{"formula": "tetragonal Ga2Pt9Ni", "sg": "P4/mmm, no. 123", "xc": "r2SCAN", "Ga quadrupolar coupling constant CQ (absolute value) [MHz]": 0.877, "highest Ga NQR frequency [MHz]": 0.469}
{"formula": "tetragonal ScAsS", "sg": "P4/nmm, no. 129", "xc": "r2SCAN", "S quadrupolar coupling constant CQ (absolute value) [MHz]": 4.62, "highest S NQR frequency [MHz]": 2.31}